r²SCAN gives the Au-Zn-Al compound Au₄Zn₂Al (No. 139) an electronic density of states near the Fermi level (within about 0.2 eV) of 0.275 states/eV per atom.